Computed values

Formula & System & Method & Remark & Reaction energy per molecule (from the uncoated surface and the gas, negative if favourable) [eV] \\
\hline
bare Ta(110) surface & ordered monolayer of the thiol C6H5F9S (R-SH → RS* + ½ H2, R = 1H,1H,2H,2H-perfluorohexyl), 3.26 molecules per nm², 1 per cell & optB88-vdW on rev-vdW-DF2 geometries & not checked against measurements & -3.53 \\
bare AlN(10-10) surface & ordered monolayer of the carboxylic acid C19H38O2 (R-COOH → RCOO* + H*, R = octadecyl, H* on a surface anion), 4.32 molecules per nm², 2 per cell & r2SCAN+rVV10 on rev-vdW-DF2 geometries & not checked against measurements & -5.61 \\
bare Ag(111) & ordered monolayer of the thiol C11H22S (R-SH → RS* + ½ H2, R = undec-10-enyl), 3.97 molecules per nm², 2 per cell & optB88-vdW on rev-vdW-DF2 geometries & not checked against measurements; without the metal adatoms that real thiolates bind & -1.88 \\
bare (010) facet of the β polymorph of Ga2O3 & ordered monolayer of the thiol C18H38S (R-SH → RS* + H*, R = octadecyl, H* on a surface anion), 2.91 molecules per nm², 2 per cell & BEEF-vdW on rev-vdW-DF2 geometries & not checked against measurements; the uncoated surface has a lower, rebuilt form & -3.17 \\